Simulation summary

## nitrogen incorporated in place of oxygen in a low-density amorphous InGaZnO4 network (mass density 4.75 g/cm³), O site with Ga–O = 1.81 Å and In–O = 2.05, 2.21 Å before defect formation
hybrid DFT (HSE06) results
remark: a learned potential made the glass; not checked against measurements, and a related check on crystals missed; a single hole may be bound too weakly; one site in one model; may include the glass's own relaxation
transition level below conduction band (+1/0): 1.59 eV
transition level below conduction band (0/-1): 0.88 eV
transition level above valence band (+1/0): 1.17 eV
transition level above valence band (0/-1): 1.87 eV

## one F atom replacing one O atom in amorphous In-Ga-Zn oxide (In:Ga:Zn atomic ratio 3:1:1), O site, d(O–Zn) = 2.00, 2.06 Å and d(O–In) = 2.12, 2.21 Å in the pristine structure
HSE06 (relaxed in HSE06) results
remark: a learned potential made the glass; not checked against measurements; one site in one model
transition level below conduction band (+1/-1): -0.77 eV

## O2 molecule at an interstitial site in amorphous InGaZnO with an In:Ga:Zn ratio of 2:1:2, void-adjacent site where it sits as triplet O2 in charge state 0, one O not bonded to any metal, the other bonded to Zn at 2.32 Å
HSE06 (relaxed in HSE06) results
remark: a learned potential made the glass; not checked against measurements, and a related check on crystals missed; one site in one model
transition level below conduction band (0/-2): 0.66 eV

## nitrogen incorporated in place of oxygen in an amorphous In-Zn-O network (In-to-Zn ratio of 1 to 3), on a fourfold-coordinated O site with Zn (1.93, 2.02, 2.03 Å) and In (2.11 Å) neighbors in the pristine host
HSE06 (relaxed in HSE06) results
remark: a learned potential made the glass; not checked against measurements, and a related check on crystals missed; the RPA puts such levels lower in energy; one site in one model
transition level below conduction band (+1/-1): 0.69 eV

## interstitial H in amorphous In-Ga-Zn oxide (In:Ga:Zn = 2:2:1), mean over samples
hybrid DFT (HSE06) results
remark: a learned potential made the glass; not checked against measurements; the RPA puts such levels lower in energy; some of its traps are shallow in r2SCAN, and may ionise in a larger cell
transition level below conduction band (+1/-1, between each charge's most stable site): -0.54 eV

## free-standing hexagonal BN monolayer with one B atom replaced by Cu
r2SCAN+rVV10 results
remark: the conduction band edge is a weakly bound state; such values missed their lab check
transition level below conduction band (0/-1): 2.56 eV

## interstitial molecular O2 in amorphous indium zinc oxide (In:Zn = 1:5), mean over near-void sites
DD-PBE0 results
remark: a learned potential made the glass; not checked against measurements, and a related check on crystals missed
transition level below conduction band (-1/-2): 0.67 eV

## interstitial oxygen in amorphous indium gallium oxide (In:Ga = 1:2), site with a peroxide configuration at q = 0, O–Ga = 1.95 Å and O–In = 2.18 Å on one O, O–In = 2.14 and 2.15 Å on the other
DD-PBE0 results
remark: a learned potential made the glass; not checked against measurements, and a related check on crystals missed; a single hole may be bound too weakly; one site in one model; includes a lasting rearrangement of the glass
transition level below conduction band (0/-1): 0.72 eV
transition level below conduction band (-1/-2): 2.07 eV
transition level above valence band (0/-1): 3.36 eV
transition level above valence band (-1/-2): 2.01 eV